Computed values

Nb2CoNi3Si4 (space group C222) by vdW-DF-C09 (remark: doubtful: it includes the strain energy of another functional's geometry) -> energy of mixing from NbNi2Si2 and NbCo2Si2 in the I4/mmm structure 7.760 meV/atom